Simulation summary

orthorhombic AuYBaTe₂Se in Cmcm, p-type transport / HSE06 + SOC / peak relaxation-time-normalized power factor at 300 K with S at least 100 μV K⁻¹ in absolute value 2.5 ×10¹⁰ W/(m K² s) / peak relaxation-time-normalized power factor at 600 K with S at least 100 μV K⁻¹ in absolute value 9.5 ×10¹⁰ W/(m K² s)